| Compound | Space group | Theory | Result |
|---|---|---|---|
| CaCu3Ga2Ru2O12 | Pn-3 | r2SCAN+U | electrons per atom (filled shells, Cu 3d) 9.2; band centre from the valence band top (filled shells, Cu 3d) -3.81 eV; electrons per atom (filled shells, Ga 4s) 0.5; band centre from the valence band top (filled shells, Ga 4s) -7.23 eV; electrons per atom (filled shells, Ga 4p) 0.7; band centre from the valence band top (filled shells, Ga 4p) -5.28 eV |
| monoclinic Ce₂NpN₂Se₂ | C2/m | r2SCAN | states at the Fermi level per eV per atom of its element (Ce 5d) 0.006; states at the Fermi level per eV per atom of its element (Ce 4f) 0.31; states at the Fermi level per eV per atom of its element (Np 6d) 0.010; states at the Fermi level per eV per atom of its element (Np 5f) 0.034; states at the Fermi level per eV per atom of its element (N 2p) 0.002; states at the Fermi level per eV per atom of its element (Se 4p) 0.006 |
| PdSi2P3 | Imm2 | r2SCAN | nearest neighbours (Si–P) 2.25 Å; nearest neighbours (Pd–P) 2.29 Å |
| Mg2Pt3Ge | R-3m | r2SCAN | field gradient Vzz (Mg) -0.92 ×10²¹ V/m²; field gradient's asymmetry (Mg) 0.00; quadrupole coupling size (Mg) 4.41 MHz; highest NQR line (Mg) 1.32 MHz; field gradient Vzz (Ge) -7.04 ×10²¹ V/m²; field gradient's asymmetry (Ge) 0.00 |